Q: What does GGA-PBE give for monoclinic BaSrTi₂O₆ (Cm, monoclinic) ((001) biaxial strain, ε = +1.5%)?
A: The longest distance from Sr to its first shell of neighbours is 3.118 Å and the strain normal to the (001) plane is -1.972 %.